DFT results

ωB97M-V/C-PCM//B3LYP-D4 run on the aqueous cleavage of the Si-Si bond of SiH2-Si on an edge of a ten-atom cage cut from silicon and capped with H, as on a (100) face (a cluster model of silicon) by HF, 3 further explicit waters, etchant at 1 mol/L, direct path with no adduct (remark: this method missed its lab check; the change with temperature is unreliable) finished: log10 of the Eyring rate per bond in s⁻¹ (80 °C, 1 mol/L of etchant) = -6.1
LC-ωPBE-D3(BJ)/SMD//B3LYP-D4 run on cleavage of the Si–Ge bond by HF in water for the Si(GeH3)2F-GeH3 cluster model of SiGe, 3 additional explicit H₂O, etchant at 1 mol L⁻¹, associative reaction path (remark: this method missed its lab check; the change with temperature is unreliable; ωB97M-V's barriers for Ge and SiGe are far above those from measured etch rates) finished: log10 of the Eyring rate per bond in s⁻¹ (80 °C, 1 mol/L of etchant) = -2.5
r2SCAN-D4/SMD//B3LYP-D4 run on silicon–nitrogen bond rupture by H2O in a cluster model of polysilazane or hydrogen-rich nitride, SiH3-NHSiH3, with assistance from H3PO4(aq), 3 additional explicit H₂O, etchant at 1 mol L⁻¹, associative reaction path (remark: this method missed its lab check; the change with temperature is unreliable; ωB97M-V's Si-N barriers are far below those from measured etch rates) finished: log10 of the Eyring rate per bond in s⁻¹ (80 °C, 1 mol/L of etchant) = 3.8, log10 of the Eyring rate per bond in s⁻¹ (160 °C, 1 mol/L of etchant) = 3.8
r2SCAN-D4/SMD//B3LYP-D4 run on Ge-Si bond breaking by HF2⁻(aq) in SiGe modeled as a GeH(SiH3)F-SiH3 cluster, 3 additional explicit H₂O, etchant at 1 mol L⁻¹, associative reaction path (remark: this method missed its lab check; the change with temperature is unreliable; rough, as its top isn't a saddle; ωB97M-V's barriers for Ge and SiGe are far above those from measured etch rates) finished: log10 of the Eyring rate per bond in s⁻¹ (80 °C, 1 mol/L of etchant) = -9.6
LC-ωPBE-D3(BJ)/SMD//B3LYP-D4 run on Si–O bond scission in aqueous Si(OSiH3)(OH)2-OSiH3, a molecular model of SiO2, by H2O with the aid of HF, 3 additional explicit H₂O, etchant at 1 mol L⁻¹, associative reaction path (remark: this method missed its lab check; the change with temperature is unreliable) finished: log10 of the Eyring rate per bond in s⁻¹ (80 °C, 1 mol/L of etchant) = -2.1
ωB97M-V/C-PCM//B3LYP-D4 run on hydrolysis of the Sn–O bond in the SnO2 cluster model Sn(OH)3-OSn(OH)3 by H2O in aqueous solution, 1 further explicit water, in pure water, hydrolysis (remark: this method missed its lab check; the change with temperature is unreliable; the metal has fewer neighbors than in many solids, so may react far more easily than its film; the metal may hold too few waters; ωB97M-V's barriers on metals are below measured ones; forms with a further bridge, which can be much lower, were left out) finished: log10 of the Eyring rate per bond in s⁻¹ (80 °C, in pure water) = 6.4, log10 of the Eyring rate per bond in s⁻¹ (160 °C, in pure water) = 7.7
r2SCAN-D4/SMD//B3LYP-D4 run on the aqueous cleavage of the Si-C bond of Si(OH)3-CH=CH2 (a cluster model of a low-k film, as made or after a plasma) by HF2⁻, 3 further explicit waters, etchant at 1 mol/L, associative path (remark: this method missed its lab check; the change with temperature is unreliable) finished: log10 of the Eyring rate per bond in s⁻¹ (80 °C, 1 mol/L of etchant) = -3.4
ωB97M-V/C-PCM//B3LYP-D4 run on hydrolysis of the Ge–H bond in the germanium cluster model GeH(GeH3)(OH)–H in aqueous solution, direct pathway with no adduct intermediate, in pure water, 3 extra water molecules treated explicitly (remark: this method missed its lab check; the change with temperature is unreliable; ωB97M-V's barriers for Ge and SiGe are far above those from measured etch rates) finished: log10 of the Eyring rate per bond in s⁻¹ (80 °C, in pure water) = -14.2, log10 of the Eyring rate per bond in s⁻¹ (160 °C, in pure water) = -10.8
ωB97M-V/C-PCM//B3LYP-D4 run on the aqueous cleavage of the Si-N bond of SiH2(NH2)-NHSiH3 (a cluster model of hydrogen-rich nitride or polysilazane) by HF, 3 further explicit waters, etchant at 1 mol/L, associative path (remark: this method missed its lab check; the change with temperature is unreliable; probably overstates the barrier, as another protonated group would leave first; ωB97M-V's Si-N barriers are far below those from measured etch rates) finished: log10 of the Eyring rate per bond in s⁻¹ (80 °C, 1 mol/L of etchant) = 3.3
ωB97M-V/C-PCM//B3LYP-D4 run on hydrolysis of the Si-Si bond in SiH2(OH)-Si(OH)3 (a cluster model of silicon) in aqueous solution, in neat water with 3 additional explicit waters, associative route (remark: this method missed its lab check; the change with temperature is unreliable) finished: log10 of the Eyring rate per bond in s⁻¹ (80 °C, in pure water) = -5.8, log10 of the Eyring rate per bond in s⁻¹ (160 °C, in pure water) = -4.1
ωB97M-V/C-PCM//B3LYP-D4 run on the aqueous cleavage of the Ga-As bond of Ga(OH)2(H2O)-AsH2 (a cluster model of GaAs) by H3PO4, 2 further explicit waters, etchant at 1 mol/L, a path on which the metal first binds the new group (remark: this method missed its lab check; the change with temperature is unreliable; the metal has fewer neighbors than in many solids, so may react far more easily than its film; the metal may hold too few waters; ωB97M-V's barriers on metals are below measured ones) finished: log10 of the Eyring rate per bond in s⁻¹ (80 °C, 1 mol/L of etchant) = -0.4, log10 of the Eyring rate per bond in s⁻¹ (160 °C, 1 mol/L of etchant) = 2.1
LC-ωPBE-D3(BJ)/SMD//B3LYP-D4 run on Ge cluster model Ge(GeH3)2(OH)-GeH3 undergoing Ge-Ge oxidation by HO2⁻ in water, oxidation by a one-step mechanism, 1 mol dm⁻³ etchant, 3 explicit water molecules added (remark: this method missed its lab check; the change with temperature is unreliable; ωB97M-V's barriers for Ge and SiGe are far above those from measured etch rates) finished: log10 of the Eyring rate per bond in s⁻¹ (80 °C, 1 mol/L of etchant) = -4.3
PBE0-D3(BJ)/SMD//B3LYP-D4 run on hydrolysis of the Si-Si bond in SiH2(OH)-SiH2F (a cluster model of silicon) in aqueous solution, in neat water with 3 additional explicit waters, associative route (remark: this method missed its lab check; the change with temperature is unreliable) finished: log10 of the Eyring rate per bond in s⁻¹ (80 °C, in pure water) = -3.4, log10 of the Eyring rate per bond in s⁻¹ (160 °C, in pure water) = -2.1
ωB97M-V/C-PCM//B3LYP-D4 run on the aqueous cleavage of the Si-N bond of Si(NH2)2F-NHSiH3 (a cluster model of silicon nitride) by water, 2 further explicit waters, in pure water, associative path (remark: this method missed its lab check; the change with temperature is unreliable; ωB97M-V's Si-N barriers are far below those from measured etch rates) finished: log10 of the Eyring rate per bond in s⁻¹ (80 °C, in pure water) = 0.9, log10 of the Eyring rate per bond in s⁻¹ (160 °C, in pure water) = 1.2
r2SCAN-D4/SMD//B3LYP-D4 run on aqueous oxidation of the Si-Si bond of Si(GeH3)(SiH3)(OH)-SiH3 (a cluster model of SiGe) by peracetic acid, microsolvated by 3 additional H2O, c(etchant) = 1 mol/L, oxidation in multiple steps (remark: this method missed its lab check; the change with temperature is unreliable) finished: log10 of the Eyring rate per bond in s⁻¹ (80 °C, 1 mol/L of etchant) = 1.3
DLPNO-CCSD(T)/CBS//B3LYP-D4 plus ωB97M-V/SMD solvation run on Si–Si cleavage step in silicon wet etching by aqueous HF2⁻ with NH4⁺ (cluster model SiH2(SiH3)-SiH3), 3 additional explicit water molecules, 1 M preassociated etchant, associative pathway (remark: this method missed its lab check; the change with temperature is unreliable) finished: log10 of the Eyring rate per bond in s⁻¹ (80 °C, 1 mol/L of preassociated etchant) = -4.5
r2SCAN-D4/SMD//B3LYP-D4 run on the aqueous cleavage of the Si-O bond of Si(OH)3-OPO(OH)2 (a cluster model of phosphosilicate glass) by water, 3 further explicit waters, in pure water, associative path (remark: this method missed its lab check; the change with temperature is unreliable) finished: log10 of the Eyring rate per bond in s⁻¹ (80 °C, in pure water) = 6.2, log10 of the Eyring rate per bond in s⁻¹ (160 °C, in pure water) = 7.4
PBE0-D3(BJ)/SMD//B3LYP-D4 run on Si-N bond breaking by OH⁻(aq) in SiCN modeled as a Si(CH3)(OH)2-NHSiH3 cluster, 3 additional explicit H₂O, etchant at 1 mol L⁻¹, associative reaction path (remark: this method missed its lab check; the change with temperature is unreliable; ωB97M-V's Si-N barriers are far below those from measured etch rates) finished: log10 of the Eyring rate per bond in s⁻¹ (80 °C, 1 mol/L of etchant) = 1.0
r2SCAN-D4/SMD//B3LYP-D4 run on the aqueous cleavage of the Si-N bond of Si(OSiH3)2(NH2)-NHSiH3 (a cluster model of silicon oxynitride) by HF, 3 further explicit waters, etchant at 1 mol/L, associative path (remark: this method missed its lab check; the change with temperature is unreliable; probably overstates the barrier, as another protonated group would leave first; ωB97M-V's Si-N barriers are far below those from measured etch rates) finished: log10 of the Eyring rate per bond in s⁻¹ (80 °C, 1 mol/L of etchant) = 6.6
ωB97M-V/C-PCM//B3LYP-D4 run on Si–O bond cleavage in Si(OSiH3)2F-OSiH3 (a cluster model of SiO2) by F⁻ in aqueous solution, 3 additional explicit H₂O, etchant at 1 mol L⁻¹, associative reaction path (remark: this method missed its lab check; the change with temperature is unreliable) finished: log10 of the Eyring rate per bond in s⁻¹ (80 °C, 1 mol/L of etchant) = -0.9
LC-ωPBE-D3(BJ)/SMD//B3LYP-D4 run on hydrolysis of the B–F bond in [B(OH)2F–F]⁻ by H2O in aqueous solution, 3 further explicit waters, in pure water, dissociative path (remark: this method missed its lab check; the change with temperature is unreliable) finished: log10 of the Eyring rate per bond in s⁻¹ (80 °C, in pure water) = 2.1, log10 of the Eyring rate per bond in s⁻¹ (160 °C, in pure water) = 2.6
DLPNO-CCSD(T)/CBS//B3LYP-D4 plus ωB97M-V/SMD solvation run on aqueous cleavage of the Si-H bond of Si(SiH3)3-H (a cluster model of silicon) by acid hydrolysis with H3O⁺, microsolvated by 3 additional H2O, c(etchant) = 1 mol/L, direct path without an adduct (remark: this method missed its lab check; the change with temperature is unreliable; probably too high, as the hydronium must stay beside the bond) finished: log10 of the Eyring rate per bond in s⁻¹ (80 °C, 1 mol/L of etchant) = -10.8, log10 of the Eyring rate per bond in s⁻¹ (160 °C, 1 mol/L of etchant) = -7.9
ωB97M-V/C-PCM//B3LYP-D4 run on Si–C scission (cluster: Si(OH)3-CH3, model for: low-k OSG, etchant: HF, solvent: water), 3 additional explicit H₂O, etchant at 1 mol L⁻¹, associative reaction path (remark: this method missed its lab check; the change with temperature is unreliable) finished: log10 of the Eyring rate per bond in s⁻¹ (80 °C, 1 mol/L of etchant) = -13.1
ωB97M-V/C-PCM//B3LYP-D4 run on hydrolysis of the Ge–O bond in the GeO2 cluster model Ge(OH)3-OGeH3 by H2O in aqueous solution, in neat water with 3 additional explicit waters, associative route (remark: this method missed its lab check; the change with temperature is unreliable) finished: log10 of the Eyring rate per bond in s⁻¹ (80 °C, in pure water) = 0.9, log10 of the Eyring rate per bond in s⁻¹ (160 °C, in pure water) = 1.2
r2SCAN-D4/SMD//B3LYP-D4 run on SiGe oxide etching by acid hydrolysis with H3O⁺(aq) (cluster Si(OH)3-OGe(OH)3, Si-O bond broken), 3 additional explicit H₂O, etchant at 1 mol L⁻¹, associative reaction path (remark: this method missed its lab check; the change with temperature is unreliable; probably too high, as the hydronium must stay beside the bond) finished: log10 of the Eyring rate per bond in s⁻¹ (80 °C, 1 mol/L of etchant) = -0.8, log10 of the Eyring rate per bond in s⁻¹ (160 °C, 1 mol/L of etchant) = -0.5
PBE0-D3(BJ)/SMD//B3LYP-D4 run on Si(OH)-Si bond cleavage on model Si(100) (under the dimer of a Si9 cage, H caps, etchant: HF2⁻, solvent: water), 3 additional explicit H₂O, etchant at 1 mol L⁻¹, associative reaction path (remark: this method missed its lab check; the change with temperature is unreliable) finished: log10 of the Eyring rate per bond in s⁻¹ (80 °C, 1 mol/L of etchant) = 2.0
LC-ωPBE-D3(BJ)/SMD//B3LYP-D4 run on Si–C bond cleavage in the SiC or SiCO cluster model Si(OH)3-CH2CH2SiH3 by OH⁻ in aqueous solution, 3 additional explicit H₂O, etchant at 1 mol L⁻¹, associative reaction path (remark: this method missed its lab check; the change with temperature is unreliable) finished: log10 of the Eyring rate per bond in s⁻¹ (80 °C, 1 mol/L of etchant) = -11.1
PBE0-D3(BJ)/SMD//B3LYP-D4 run on aqueous cleavage of the B-O bond of B(OH)2-OPO(OH)2 (a cluster model of borophosphosilicate glass) by HF, 3 additional explicit H₂O, etchant at 1 mol L⁻¹, associative reaction path (remark: this method missed its lab check; the change with temperature is unreliable) finished: log10 of the Eyring rate per bond in s⁻¹ (80 °C, 1 mol/L of etchant) = 7.7
ωB97M-V/C-PCM//B3LYP-D4 run on Br2-mediated oxidation of the silicon model compound SiH(SiH3)2–H at the Si–H bond in aqueous solution, oxidation by a one-step mechanism, 1 mol dm⁻³ etchant, 3 explicit water molecules added (remark: this method missed its lab check; the change with temperature is unreliable; rough, as its top isn't a saddle) finished: log10 of the Eyring rate per bond in s⁻¹ (80 °C, 1 mol/L of etchant) = 4.4
PBE0-D3(BJ)/SMD//B3LYP-D4 run on Ge–Si oxidation by ClO⁻(aq) in SiGe modeled as the Ge(SiH3)(OH)2-SiH3 cluster, microsolvated by 3 additional H2O, c(etchant) = 1 mol/L, oxidation in multiple steps (remark: this method missed its lab check; the change with temperature is unreliable; ωB97M-V's barriers for Ge and SiGe are far above those from measured etch rates) finished: log10 of the Eyring rate per bond in s⁻¹ (80 °C, 1 mol/L of etchant) = 5.6
ωB97M-V/C-PCM//B3LYP-D4 run on Ge-Si bond oxidation in an aqueous medium with H2SO5 as the oxidizing agent (SiGe represented by a Ge(SiH3)(OH)2-SiH3 cluster), extra explicit H2O: 3, etchant: 1 M and preassociated, oxidation: multistep (remark: this method missed its lab check; the change with temperature is unreliable; a lower path may exist; ωB97M-V's barriers for Ge and SiGe are far above those from measured etch rates) finished: log10 of the Eyring rate per bond in s⁻¹ (80 °C, 1 mol/L of preassociated etchant) = -2.5, log10 of the Eyring rate per bond in s⁻¹ (130 °C, 1 mol/L of preassociated etchant) = -1.8
LC-ωPBE-D3(BJ)/SMD//B3LYP-D4 run on Si-Br cleavage reaction between the OH⁻ anion and halogen-etched silicon in aqueous media (cluster model: Si(SiH3)3-Br), microsolvated by 3 additional H2O, c(etchant) = 1 mol/L, direct path without an adduct (remark: this method missed its lab check; the change with temperature is unreliable; rough, as its top isn't a saddle) finished: log10 of the Eyring rate per bond in s⁻¹ (80 °C, 1 mol/L of etchant) = 4.7